Q: What does r²SCAN give for a Ga atom (neighbours O at 1.84, 1.85 and 1.87 Å; H at 1.58 Å; nearest metal Ga at 2.90 Å; 1.58 Å from the defect) at an O vacancy with one H 3.0 Å away (charge -1; as H on metal; the missing O was bonded to 3 Ga; the metals nearest to the vacant site are Ga at 1.4 Å, Ga at 1.7 Å, Ga at 2.2 Å, Ga at 3.5 Å and Ga at 3.5 Å) in amorphous In-Ga oxide (In:Ga = 1:5) (remark: not checked against measurements; a learned potential made the glass; metals trap two of the electrons, and in HSE06 such forms are almost never as stable as charge +1; includes a lasting rearrangement of the glass; without the cell's charged background, about 0.2 eV higher per unit of positive charge; with the core hole its sign may differ)?
A: The initial-state Ga 1s binding-energy shift (relative to its element's mean in the defect-free film) is 0.09 eV and the initial-state Ga 1s binding-energy shift (relative to the same atom without the defect) is -0.21 eV.

Task: estimate the r²SCAN result for a Ga atom (bonded to 4 O; 2.73 Å from the defect) at an O vacancy (charge +2; the missing O was bonded to 3 Ga; nearest metals Ga at 2.6 Å, Ga at 2.7 Å, Ga at 2.8 Å, Ga at 3.0 Å and Ga at 3.4 Å) in a-Ga-Zn-O (cation ratio Ga:Zn = 5:1) (remark: not checked against measurements; a learned potential made the glass; without the cell's charged background, about 0.2 eV higher per unit of positive charge; with the core hole its sign may differ).
Answer: initial-state Ga 1s binding-energy shift (relative to its element's mean in the defect-free film) 0.16 eV and initial-state Ga 1s binding-energy shift (relative to the same atom without the defect) -0.08 eV

Q: What does r²SCAN give for a Ga atom (bonded to 4 O; 3.48 Å from the defect) at interstitial H (charge -1; as H on metal; nearest metals Ga at 1.6 Å, In at 2.1 Å, Zn at 2.9 Å, Zn at 3.4 Å and Zn at 3.4 Å) in amorphous In-Ga-Zn-O (In:Ga:Zn = 1:2:1) (remark: not checked against measurements; a learned potential made the glass; usually not the lowest form at this charge; includes a lasting rearrangement of the glass; without the cell's charged background, about 0.2 eV higher per unit of positive charge; with the core hole its sign may differ)?
A: The initial-state Ga 1s binding-energy shift (relative to its element's mean in the defect-free film) is -0.17 eV and the initial-state Ga 1s binding-energy shift (relative to the same atom without the defect) is 0.13 eV.

Task: estimate the r²SCAN result for a Ga atom (bonded to 4 O; 3.78 Å from the defect) at an O vacancy (charge 0; the missing O was bonded to 2 In and 1 Ga; nearest metals In at 1.4 Å, In at 2.3 Å, Ga at 2.4 Å, In at 3.1 Å and Zn at 3.2 Å) in a-InGaZnO4 (cooling rate 3 K/ps) (remark: not checked against measurements; a learned potential made the glass; with the core hole its sign may differ).
Answer: initial-state Ga 1s binding-energy shift (relative to its element's mean in the defect-free film) 0.27 eV and initial-state Ga 1s binding-energy shift (relative to the same atom without the defect) 0.13 eV

Task: estimate the r²SCAN result for a Ga atom (bonded to 4 O and 1 H; to 4 O without the defect; 1.83 Å from the defect) at interstitial H (charge -1; as H on metal; nearest metals Ga at 1.6 Å, Ga at 1.8 Å, Ga at 3.3 Å, Ga at 3.3 Å and Ga at 3.4 Å) in amorphous Ga2O3 (remark: not checked against measurements; a learned potential made the glass; usually not the lowest form at this charge; without the cell's charged background, about 0.2 eV higher per unit of positive charge; with the core hole its sign may differ).
Answer: initial-state Ga 1s binding-energy shift (relative to its element's mean in the defect-free film) 0.24 eV and initial-state Ga 1s binding-energy shift (relative to the same atom without the defect) 0.04 eV

Q: What does r²SCAN give for a Ga atom (bonded to 4 O; to 5 O without the defect; 3.11 Å from the defect) at an O vacancy holding two H (charge +2; as one H on metal and a hydroxyl; the missing O was bonded to 3 In and 1 Zn; nearest metals In at 2.2 Å, In at 2.4 Å, Zn at 2.5 Å, In at 3.1 Å and In at 3.2 Å) in amorphous In-Ga-Zn-O (In:Ga:Zn = 1:3:6) (remark: not checked against measurements; a learned potential made the glass; without the cell's charged background, about 0.2 eV higher per unit of positive charge; with the core hole its sign may differ)?
A: The initial-state Ga 1s binding-energy shift (relative to its element's mean in the defect-free film) is 0.12 eV and the initial-state Ga 1s binding-energy shift (relative to the same atom without the defect) is 0.26 eV.

Task: estimate the r²SCAN result for a Ga atom (bonded to 4 O; 3.44 Å from the defect) at an O vacancy (charge 0; the missing O was bonded to 1 Ga and 2 Zn; nearest metals Zn at 1.4 Å, Ga at 1.7 Å, Zn at 1.9 Å, Ga at 3.1 Å and Ga at 3.4 Å) in amorphous Ga-Zn oxide (Ga:Zn = 1:1) (remark: not checked against measurements; a learned potential made the glass; with the core hole its sign may differ).
Answer: initial-state Ga 1s binding-energy shift (relative to its element's mean in the defect-free film) -0.11 eV and initial-state Ga 1s binding-energy shift (relative to the same atom without the defect) 0.07 eV

Task: estimate the r²SCAN result for a Ga atom (bonded to 4 O; 3.94 Å from the defect) at an O vacancy (charge +2; the missing O was bonded to 4 In; nearest metals In at 1.8 Å, In at 2.3 Å, In at 2.5 Å, In at 2.8 Å and Ga at 3.5 Å) in a-In-Ga-O (cation ratio In:Ga = 2:1) (remark: not checked against measurements; a learned potential made the glass; includes a lasting rearrangement of the glass; without the cell's charged background, about 0.2 eV higher per unit of positive charge; with the core hole its sign may differ).
Answer: initial-state Ga 1s binding-energy shift (relative to its element's mean in the defect-free film) -0.42 eV and initial-state Ga 1s binding-energy shift (relative to the same atom without the defect) 0.08 eV

Q: What does r²SCAN give for a Ga atom (neighbours O at 1.82, 1.83, 1.83 and 1.94 Å; nearest metal In at 3.06 Å; 3.17 Å from the defect) at interstitial H (charge +1; as a hydroxyl; nearest metals Ga at 2.5 Å, In at 2.5 Å, Ga at 2.7 Å, In at 2.7 Å and Ga at 3.0 Å) in amorphous In-Ga oxide (In:Ga = 3:1) (remark: not checked against measurements; a learned potential made the glass; includes a lasting rearrangement of the glass; without the cell's charged background, about 0.2 eV higher per unit of positive charge; with the core hole its sign may differ)?
A: The initial-state Ga 1s binding-energy shift (relative to its element's mean in the defect-free film) is 0.06 eV and the initial-state Ga 1s binding-energy shift (relative to the same atom without the defect) is 0.47 eV.

Q: What does r²SCAN give for a Ga atom (neighbours O at 1.82, 1.82 and 1.91 Å; H at 1.58 Å; nearest metal Zn at 2.59 Å; 1.58 Å from the defect) at an O vacancy holding one H (charge -1; as H on metal; the missing O was bonded to 1 Ga and 3 Zn; nearest metals Zn at 1.7 Å, Ga at 1.9 Å, Zn at 1.9 Å, Zn at 2.0 Å and Zn at 3.5 Å) in a-Ga-Zn-O (cation ratio Ga:Zn = 1:2) (remark: not checked against measurements; a learned potential made the glass; it may ionize in a larger cell; metals trap two of the electrons, and in HSE06 such forms are almost never as stable as charge +1; without the cell's charged background, about 0.2 eV higher per unit of positive charge; with the core hole its sign may differ)?
A: The initial-state Ga 1s binding-energy shift (relative to its element's mean in the defect-free film) is -0.33 eV and the initial-state Ga 1s binding-energy shift (relative to the same atom without the defect) is -0.15 eV.

Task: estimate the r²SCAN result for a Ga atom (bonded to 4 O; 3.85 Å from the defect) at an O vacancy with one H 2.2 Å away (charge -1; as H on metal; the missing O was bonded to 4 In; the metals nearest to the vacant site are In at 1.8 Å, In at 2.0 Å, In at 2.4 Å, In at 2.6 Å and In at 3.7 Å) in amorphous In-Ga-Zn-O (In:Ga:Zn = 3:1:1) (remark: not checked against measurements; a learned potential made the glass; it may ionize in a larger cell; metals trap two of the electrons, and in HSE06 such forms are almost never as stable as charge +1; without the cell's charged background, about 0.2 eV higher per unit of positive charge; with the core hole its sign may differ).
Answer: initial-state Ga 1s binding-energy shift (relative to its element's mean in the defect-free film) 0.38 eV and initial-state Ga 1s binding-energy shift (relative to the same atom without the defect) 0.01 eV

Q: What does r²SCAN give for a Ga atom (bonded to 4 O; to 5 O without the defect; 2.52 Å from the defect) at an O vacancy (charge +2; the missing O was bonded to 1 In and 2 Ga; nearest metals Ga at 2.4 Å, In at 2.5 Å, Ga at 2.5 Å, In at 3.1 Å and Ga at 3.6 Å) in a-In-Ga-O (cation ratio In:Ga = 1:2) (remark: not checked against measurements; a learned potential made the glass; includes a lasting rearrangement of the glass; without the cell's charged background, about 0.2 eV higher per unit of positive charge; with the core hole its sign may differ)?
A: The initial-state Ga 1s binding-energy shift (relative to its element's mean in the defect-free film) is -0.10 eV and the initial-state Ga 1s binding-energy shift (relative to the same atom without the defect) is -0.04 eV.

Task: estimate the r²SCAN result for a Ga atom (bonded to 4 O; 3.89 Å from the defect) at an O vacancy (charge +2; the missing O was bonded to 2 In, 1 Ga and 1 Zn; nearest metals In at 2.3 Å, Zn at 2.3 Å, In at 2.9 Å, Ga at 2.9 Å and Ga at 3.4 Å) in amorphous In-Ga-Zn-O (In:Ga:Zn = 2:3:1) (remark: not checked against measurements; a learned potential made the glass; without the cell's charged background, about 0.2 eV higher per unit of positive charge; with the core hole its sign may differ).
Answer: initial-state Ga 1s binding-energy shift (relative to its element's mean in the defect-free film) -0.25 eV and initial-state Ga 1s binding-energy shift (relative to the same atom without the defect) -0.05 eV

Task: estimate the r²SCAN result for a Ga atom (bonded to 4 O; 3.74 Å from the defect) at interstitial H (charge -1; as H on metal; nearest metals Ga at 1.7 Å, Zn at 1.8 Å, Ga at 2.2 Å, Zn at 3.0 Å and Ga at 3.1 Å) in a-Ga-Zn-O (cation ratio Ga:Zn = 2:1) (remark: not checked against measurements; a learned potential made the glass; usually not the lowest form at this charge; without the cell's charged background, about 0.2 eV higher per unit of positive charge; with the core hole its sign may differ).
Answer: initial-state Ga 1s binding-energy shift (relative to its element's mean in the defect-free film) -0.34 eV and initial-state Ga 1s binding-energy shift (relative to the same atom without the defect) -0.16 eV

Q: What does r²SCAN give for a Ga atom (bonded to 4 O; 3.53 Å from the defect) at an O vacancy (charge +2; the missing O was bonded to 1 In, 2 Ga and 1 Zn; nearest metals In at 2.3 Å, Ga at 2.3 Å, Ga at 2.4 Å, Zn at 2.9 Å and Ga at 3.0 Å) in amorphous In-Ga-Zn oxide (In:Ga:Zn = 3:2:1) (remark: not checked against measurements; a learned potential made the glass; without the cell's charged background, about 0.2 eV higher per unit of positive charge; with the core hole its sign may differ)?
A: The initial-state Ga 1s binding-energy shift (relative to its element's mean in the defect-free film) is 0.04 eV and the initial-state Ga 1s binding-energy shift (relative to the same atom without the defect) is 0.12 eV.

Task: estimate the r²SCAN result for a Ga atom (bonded to 4 O and 1 H; to 4 O without the defect; 1.81 Å from the defect) at interstitial H (charge -1; as H on metal; nearest metals Zn at 1.7 Å, Ga at 1.8 Å, In at 2.6 Å, Ga at 3.0 Å and Zn at 3.0 Å) in amorphous In-Ga-Zn-O (In:Ga:Zn = 2:1:3) (remark: not checked against measurements; a learned potential made the glass; usually not the lowest form at this charge; without the cell's charged background, about 0.2 eV higher per unit of positive charge; with the core hole its sign may differ).
Answer: initial-state Ga 1s binding-energy shift (relative to its element's mean in the defect-free film) -0.34 eV and initial-state Ga 1s binding-energy shift (relative to the same atom without the defect) -0.20 eV

Task: estimate the r²SCAN result for a Ga atom (bonded to 4 O; 2.47 Å from the defect) at interstitial H (charge -1; as a hydroxyl; nearest metals Ga at 2.5 Å, In at 2.5 Å, In at 2.7 Å, In at 2.7 Å and In at 2.8 Å) in a-In-Ga-O (cation ratio In:Ga = 1:1) (remark: not checked against measurements; a learned potential made the glass; it may ionize in a larger cell; metals trap two of the electrons, and in HSE06 such forms are almost never as stable as charge +1; includes a lasting rearrangement of the glass; without the cell's charged background, about 0.2 eV higher per unit of positive charge; with the core hole its sign may differ).
Answer: initial-state Ga 1s binding-energy shift (relative to its element's mean in the defect-free film) 0.11 eV and initial-state Ga 1s binding-energy shift (relative to the same atom without the defect) 0.24 eV

Q: What does r²SCAN give for a Ga atom (bonded to 4 O; 3.20 Å from the defect) at interstitial H (charge +1; as a hydroxyl; nearest metals Ga at 2.3 Å, In at 2.5 Å, Ga at 2.8 Å, In at 2.9 Å and Zn at 3.0 Å) in amorphous In-Ga-Zn-O (In:Ga:Zn = 5:1:3) (remark: not checked against measurements; a learned potential made the glass; includes a lasting rearrangement of the glass; without the cell's charged background, about 0.2 eV higher per unit of positive charge; with the core hole its sign may differ)?
A: The initial-state Ga 1s binding-energy shift (relative to its element's mean in the defect-free film) is 0.12 eV and the initial-state Ga 1s binding-energy shift (relative to the same atom without the defect) is 0.12 eV.

Task: estimate the r²SCAN result for a Ga atom (bonded to 4 O; 2.44 Å from the defect) at interstitial H (charge +1; as a hydroxyl; nearest metals Ga at 2.4 Å, In at 2.6 Å, Ga at 2.7 Å, Zn at 2.9 Å and Ga at 3.2 Å) in amorphous In-Ga-Zn oxide (In:Ga:Zn = 1:3:2) (remark: not checked against measurements; a learned potential made the glass; without the cell's charged background, about 0.2 eV higher per unit of positive charge; with the core hole its sign may differ).
Answer: initial-state Ga 1s binding-energy shift (relative to its element's mean in the defect-free film) 0.37 eV and initial-state Ga 1s binding-energy shift (relative to the same atom without the defect) 0.26 eV

Task: estimate the r²SCAN result for a Ga atom (bonded to 4 O; 2.49 Å from the defect) at interstitial H (charge +1; as a hydroxyl; nearest metals Ga at 2.5 Å, Ga at 2.5 Å, Zn at 2.6 Å, In at 2.7 Å and In at 2.7 Å) in amorphous In-Ga-Zn-O (In:Ga:Zn = 2:1:2) (remark: not checked against measurements; a learned potential made the glass; includes a lasting rearrangement of the glass; without the cell's charged background, about 0.2 eV higher per unit of positive charge; with the core hole its sign may differ).
Answer: initial-state Ga 1s binding-energy shift (relative to its element's mean in the defect-free film) 0.16 eV and initial-state Ga 1s binding-energy shift (relative to the same atom without the defect) -0.30 eV